Calculated properties

## hexagonal LaBr3 [P63/m], (0001) surface, 20.0 Å film
sX-LDA results
ionisation energy: 7.36 eV

## Ta5Pd [P4/mmm, no. 123], neutral He_i, 24-atom cell
r2SCAN meta-GGA results
density of states N(E) averaged over approximately EF ± 0.4 eV: 0.860 states/eV per atom

## silver chromium thiophosphate [P2/c, no. 13], 2D slab, 1 layer
r2SCAN+rVV10 results
remark: not the ground state
magnetization M: 0.30 μB per atom

## Ba2Ca2As2O [I4/mmm, no. 139], neutral V_Ca, 35-atom cell, from the pure elements
r2SCAN meta-GGA results
formation enthalpy: 4.51 eV

## Pd3In [P63/mmc]
MS-PBEl results
calculated band gap: 0.00 eV

## Sr2HgAsSb [Cmc21]
r2SCAN+D3(BJ) results
remark: doubtful: the gap is so narrow that the bands may be inverted
reciprocal of the direction-averaged inverse hole effective mass: 0.279 m₀

## MnVP2O8F2 [P-1, no. 2], neutral Va_O (site 1 of 4), 28-atom cell
r2SCAN+rVV10 results
net spin magnetic moment per cell: 10 μB
largest atomic spin magnetic moment: 3.398 μB

## ordered RuSi0.125Ge0.875 [R3, no. 146]
MACE-MPA-0 (machine-learned potential) results
transverse sound velocity vt of the polycrystalline aggregate: 3.045 km s⁻¹
Debye temperature ΘD from the average sound velocity: 414.6 K